1. hexagonal lanthanum(III) oxide (space group P-3m1), pair made of a N-for-O substitution and a Si-for-La substitution, charge +3, at a 4-fold site of O, C1 symmetry, local vibrational mode: the highest of 5, mainly a stretch of O-N: r2SCAN meta-GGA (remark: its lab check passed, but had no case like this) harmonic wavenumber shift Δν for ¹⁵N-for-¹⁴N substitution at the defect's nitrogen atom -20.0 cm^-1, ¹⁶O → ¹⁸O isotope shift of the harmonic frequency for an O atom 1.37 Å from the defect N atom -25.9 cm^-1
2. gallium mononitride (GaN), pair made of a Li-for-Ga substitution and a Mn-for-Ga substitution, charge -1, Cs symmetry, local vibrational mode: the 3rd highest of 7, mostly of atoms other than the defect's Li, in a phonon gap: r2SCAN meta-GGA (remark: its lab check passed, but had no case like this) harmonic frequency shift on replacing the defect's ⁷Li with ⁶Li 1.9 cm^-1, harmonic ¹⁴N → ¹⁵N isotope shift for an N atom 2.02 Å from the defect Li atom -5.3 cm^-1